First-principles data

hexagonal ZrIrGa (space group P-62m); DFT-r2SCAN; computed Eg^SOC 0.00 eV
monoclinic Y6Pt2N (space group P21/c); DFT-r2SCAN; yttrium 4d occupation number per atom 1.9; mean energy of the filled yttrium 4d states measured from the Fermi level -1.99 eV; platinum 5d occupation number per atom 8.9; mean energy of the filled platinum 5d states measured from the Fermi level -3.63 eV; nitrogen 2p occupation number per atom 4.2; mean energy of the filled nitrogen 2p states measured from the Fermi level -3.75 eV
monoclinic K2MgU2Te6 (space group C2/m); r²SCAN+rVV10; average net Bader charge per K atom 0.80 e; average net Bader charge per Mg atom 1.65 e; average net Bader charge per U atom 1.77 e; average net Bader charge per Te atom -1.13 e
rhombohedral SrCoO3 (space group R-3m); DFT-HSE06; computed bandgap energy 0.00 eV
tetragonal Ta2CuZn (space group P4mm); DFT-r2SCAN; ε″ (interband, 3 eV) 16; ε″ (interband, 5 eV) 15
monoclinic Y4ZnSe2S (space group P2/m); DFT-r2SCAN; mean atoms-in-molecules (AIM) basin volume for Y 16.3 Å3; mean atoms-in-molecules (AIM) basin volume for Zn 31.7 Å3; mean atoms-in-molecules (AIM) basin volume for Se 31.8 Å3; mean atoms-in-molecules (AIM) basin volume for S 28.4 Å3
monoclinic Cu4Zn5Ga (space group C2/m); DFT-r2SCAN; nearest-neighbour Cu–Zn distance 2.48 Å; nearest-neighbour Cu–Ga distance 2.49 Å
Mn8Co2C (space group Pmmm); r²SCAN + SOC; magnetocrystalline anisotropy energy per unit volume 0.48 MJ/m³; magnetic anisotropy energy (MAE) 0.040 meV per magnetic atom
francisite-type BiCu3O2(SeO3)2I; r²SCAN+rVV10 shifted to the HSE06 gap; zero-frequency electronic refractive index 2.16; ε_inf 4.68; index of refraction n for 589 nm light 2.30; Δn(λ → ∞) 0.120; optical birefringence at 589 nm 0.191; energy at which direct absorption first reaches 1 per micrometre 2.68 eV
monoclinic CoNiIr (space group C2/m); DFT-r2SCAN; electronic DOS at the Fermi energy 0.96 per eV per atom
tetragonal YbBi2O4Cl (space group P4/mmm); DFT-r2SCAN; K/G 1.85; longitudinal wave speed cL 3.95 km s⁻¹; transverse speed of sound 2.21 km s⁻¹; average sound velocity 2.46 km s⁻¹; characteristic Debye temperature Θ 288 K; theoretical minimum κL 0.72 W m-1 K-1
monoclinic Sr3Zn3Ga8 (space group C2/m); DFT-r2SCAN; CIE 1976 lightness 84; color coordinate a* 1; CIELAB b* 4; chroma (C*ab) 4
triclinic BaP15 (space group P-1); r²SCAN+rVV10; plasma frequency 1.19 eV; Fermi-surface rms average of vF 1.97 ×10⁵ m/s; product of electrical resistivity ρ and carrier mean free path λ 76.7 ×10⁻¹⁶ Ω m²; lowest plasma frequency ωp 0.94 eV; maximum plasma energy ħω_p 1.43 eV; ρ × λ (best axis) 55.5 ×10⁻¹⁶ Ω m²
trigonal Li2SrCaSb2 (space group P-3m1); r²SCAN+rVV10; energy separation between the two highest valence bands 0.26 eV
Rb2CuAlP2 (space group Ibam); r²SCAN+rVV10; mean atoms-in-molecules (AIM) basin volume for Rb 27.1 Å3; mean atoms-in-molecules (AIM) basin volume for Cu 14.4 Å3; mean atoms-in-molecules (AIM) basin volume for Al 6.1 Å3; mean atoms-in-molecules (AIM) basin volume for P 31.8 Å3
orthorhombic Sc6IrCu2 (space group Immm); DFT-r2SCAN; plasma frequency 1.73 eV; Fermi-surface rms average of vF 1.78 ×10⁵ m/s; product of electrical resistivity ρ and carrier mean free path λ 32.5 ×10⁻¹⁶ Ω m²; lowest plasma frequency ωp 1.42 eV; maximum plasma energy ħω_p 1.90 eV; ρ × λ (best axis) 28.7 ×10⁻¹⁶ Ω m²
tetragonal Nb5As4 (space group I4/m); DFT-r2SCAN; C16 8.2 GPa
monoclinic PuTiO5 (space group C2/m); DFT-r2SCAN; E above hull 94 meV per atom; E_coh per atom 6.03 eV per atom; D_calc 6.86 g/cm³; E_form (SOC) -2.927 eV per atom
AmICl (space group Pnma); DFT-HSE06; computed minimum direct band gap 2.11 eV
La3Ni4Si2 (space group C2/m); DFT-r2SCAN; CIE 1976 lightness 77; color coordinate a* 1; CIELAB b* 1; chroma (C*ab) 1
tetragonal Cs2RbHfOF5 (space group I4mm); DFT-r2SCAN; energy separation between the two highest valence bands 0.00 eV
tetragonal Ti6FeIr (space group I4/mmm); DFT-r2SCAN; shear modulus 57.9 GPa; Young's modulus E 151 GPa; Poisson ratio 0.31; D_calc 7.10 g/cm³; bulk modulus (K) 131 GPa; universal anisotropy index A^U 0.65
Sc2Mg2Cu2AuZn (space group P-4m2); DFT-r2SCAN; zinc 3d occupation number per atom 10; mean energy of the filled zinc 3d states measured from the Fermi level -7.40 eV
hexagonal Ca2Ni3Ga (space group P63/mmc); DFT-r2SCAN; real part of the dielectric constant at a wavelength of 633 nm -8.9; imaginary part of the relative permittivity at 633 nm 16